Computed values

PBE gives V2AlC MAX phase ([0001] axis strained uniaxially by +1%) a DOS within ~0.2 eV of E_F of 0.562 states/eV per atom.